First-principles data

r2SCAN predicts that Pb4ZrTi3O12 [I4mm] has a powder d of 15.3 pm/V, a largest d with pump and harmonic polarised alike of 18.0 pm/V and a Miller ratio of 0.128 pm/V. r2SCAN predicts that AlPO4 [P21] has a powder d of 0.16 pm/V, a largest d with pump and harmonic polarised alike of 0.26 pm/V and a Miller ratio of 0.121 pm/V. r2SCAN gives Ba2OS [Pmn21] a powder d of 5.58 pm/V, a largest d with pump and harmonic polarised alike of 12.9 pm/V and a Miller ratio of 0.159 pm/V. r2SCAN predicts that rhombohedral SnIn₂CaO₆ [#146] has a powder d of 1.28 pm/V, a largest d with pump and harmonic polarised alike of 1.66 pm/V and a Miller ratio of 0.045 pm/V. r2SCAN gives Pb2ZrTiO6 [I4mm] a powder d of 11.8 pm/V, a largest d with pump and harmonic polarised alike of 13.9 pm/V and a Miller ratio of 0.093 pm/V. r2SCAN predicts that cubic Be₃Cd₄Si₃O₁₂Te [#218] has a powder d of 0.54 pm/V, a largest d with pump and harmonic polarised alike of 0.73 pm/V, a refractive index of 1.845 and a Miller ratio of 0.039 pm/V. r2SCAN predicts that orthorhombic Pr₄O₈PCl [#31] has a powder d of 0.75 pm/V, a largest d with pump and harmonic polarised alike of 1.16 pm/V and a Miller ratio of 0.039 pm/V. r2SCAN predicts that BaPd(IO3)4 [P1] has a powder d of 7.31 pm/V, a largest d with pump and harmonic polarised alike of 16.1 pm/V and a Miller ratio of 0.305 pm/V. r2SCAN gives triclinic Al₂ZnTe₃Se [#1] a powder d of 28.3 pm/V, a largest d with pump and harmonic polarised alike of 44.0 pm/V and a Miller ratio of 0.131 pm/V. r2SCAN gives orthorhombic SnPb₃Te₄ [#31] a powder d of 177 pm/V, a largest d with pump and harmonic polarised alike of 419 pm/V and a Miller ratio of 0.072 pm/V. r2SCAN gives cubic Zn₄B₆O₁₂Te [#217] a powder d of 0.77 pm/V, a largest d with pump and harmonic polarised alike of 1.06 pm/V, a refractive index of 1.872 and a Miller ratio of 0.049 pm/V. r2SCAN gives orthorhombic Cu₂SiS₃ [#36] a powder d of 5.79 pm/V, a largest d with pump and harmonic polarised alike of 10.2 pm/V and a Miller ratio of 0.018 pm/V. r2SCAN gives monoclinic Zn₂MgTe₃ [#9] a powder d of 28.2 pm/V, a largest d with pump and harmonic polarised alike of 40.3 pm/V and a Miller ratio of 0.151 pm/V. r2SCAN predicts that orthorhombic RePbO₄Cl [#31] has a powder d of 1.76 pm/V, a largest d with pump and harmonic polarised alike of 2.88 pm/V and a Miller ratio of 0.059 pm/V. r2SCAN predicts that cubic Y₂(CO₃)₃ (yttrium carbonate) [#199] has a powder d of 0.66 pm/V, a largest d with pump and harmonic polarised alike of 0.90 pm/V, a refractive index of 1.629 and a Miller ratio of 0.146 pm/V. r2SCAN gives tetragonal WOCl₄ (tungsten oxytetrachloride) [#79] a powder d of 7.42 pm/V, a largest d with pump and harmonic polarised alike of 8.97 pm/V and a Miller ratio of 0.239 pm/V.